Crystal & Space group & Case & Method & Remark & Result \\
\hline
monoclinic MgCa2Li4Si2N6 & C2/m, monoclinic & lanthanum at the calcium position (La_Ca), optimal growth conditions for forming the defect & r2SCAN with HSE06 band edges & further charges may be stable & formation energy (charge +1, Fermi level at VBM) -1.53 eV \\
tetragonal Ba2TeSe2 & I4/mmm, tetragonal & fluorine at the selenium position (F_Se), optimal growth conditions for forming the defect & r2SCAN+rVV10 with HSE06 band edges & - & formation energy (charge +1, Fermi level at VBM) 0.67 eV; formation energy (charge 0, Fermi level at VBM) 1.32 eV; formation energy (charge -1, Fermi level at VBM) 2.27 eV \\